Calculated properties

wurtzite ZnS in P6_3mc, started as wurtzite by PBEsol -> ΔE relative to P63mc 2.16 meV atom⁻¹
wurtzite SiC, started as wurtzite by PBEsol -> ΔE relative to P63mc 3.27 meV atom⁻¹